Simulation summary

compound  space group  case  functional  remark  change in the work of rigid separation from the pure host value, per boron atom [eV]  ideal cleavage strength (rigid separation, estimated at the opening where the r2SCAN stress peaks) [GPa]  estimated change in peak cohesive stress (σ_max − σ_max,pure)/σ_max,pure at the r2SCAN peak-traction opening [%]
TiN  Fm-3m, no. 225  cleavage through a sheet of B on N sites in the (100) plane, 2.79 B per nm² or 1 per 4 primitive cells of the plane, neutral cell, cut between atomic planes 2.12 Å apart, with Ti and N outermost on both sides  PBEsol on rescaled r2SCAN geometries  not checked against measurements  0.21  33.0  -1.5